First-principles data

Calculations on monoclinic BaSiF$_{6}$ in P2/m with r2SCAN meta-GGA yield a mean distance between the silicon site and the 8 closest atoms of 1.998 Å.